Simulation summary

compound & space group & method & result \\
\hline
CuHfInPt & #216 & PET-OMat-S (machine-learned potential) & softest optical mode frequency at q = 0 (negative if unstable) 86.16 1/cm \\
CuS & P63mc & OFR2 & computed band gap 0.00 eV \\